Calculated properties

MoTaN2 (P-6) by DFT (r2SCAN) → unit cell dimension a 5.170 angstrom, unit-cell edge length c 5.759 angstrom